A surface Mo atom (bonded to 10 Mo, and to 2 C of the adsorbate; 0.2 Å above the adsorbate-free surface's top heavy atom; one of 2 alike) beside intact adsorbed tricarbonyl(1,3-cyclohexadiene)ruthenium on bare Mo(110) slab (adsorption density 0.89 nm⁻²) was studied in RPBE ΔSCF on r2SCAN+rVV10 geometries (remark: its lab check passed, but had no case like this), where its binding energy of the Mo 3d5/2 photoemission line (zero at the Fermi level, calibrated using one measured line) equals 227.88 eV and its Mo 3d5/2 CLS relative to the substrate component equals -0.02 eV.